We ran DFT-r2SCAN on the zirconium tantalum carbide ZrTa₃C₄ (C2/m) and found that its electronic density of states near the Fermi level (within about 0.2 eV) is 0.284 states/eV per atom. We ran DFT-r2SCAN on intermetallic Y₂AuAg₃ (P4mm) and found that its electronic density of states near the Fermi level (within about 0.2 eV) is 0.367 states/eV per atom. When intermetallic Fe₃Sn (P6₃/mmc) (lattice parameters set to Fe₃Ga values) is calculated with DFT-r2SCAN, the electronic density of states near the Fermi level (within about 0.2 eV) is 0.463 states/eV per atom, the spin polarization P close to the Fermi level is -7.99 % and the maximum local spin moment is 2.366 μB. Measurements on unstrained Fe3Sn (D0_19, P63/mmc) find an ordered moment of 2.27 μB (for Fe, 77 K). When LaRhP (I41md) is calculated with PBEsol+U+SOC, the electronic density of states near the Fermi level (within about 0.2 eV) is 0.561 states/eV per atom. When intermetallic YbCo₂Ga₂ (I4/mmm) (under biaxial strain of -2% in the (001) plane) is calculated with DFT (LDA), the electronic density of states near the Fermi level (within about 0.2 eV) is 0.669 states/eV per atom, the elastic strain energy is 1.452 meV atom⁻¹ and the avg. in-plane stress (+ = tension) is -0.837 GPa. When TiRh2Al5 (Cm) (-0.8% uniaxial strain along [001]) is calculated with DFT-PBEsol, the electronic density of states near the Fermi level (within about 0.2 eV) is 0.519 states/eV per atom, the elastic strain energy is 0.452 meV atom⁻¹ and the longitudinal stress in uniaxial tension (+) or compression (−) is -1.276 GPa. When TiRu₃CN₃ (P3m1) is calculated with rSCAN, the electronic density of states near the Fermi level (within about 0.2 eV) is 0.758 states/eV per atom. We ran DFT-PBEsol on the manganese hafnium silicide Mn₂Hf₃Si₄ (C2/m) (+2.25% biaxial strain parallel to (001), zero out-of-plane strain) and found that its electronic density of states near the Fermi level (within about 0.2 eV) is 0.582 states/eV per atom, its elastic strain energy is 18.50 meV atom⁻¹ and its avg. in-plane stress (+ = tension) is 8.412 GPa.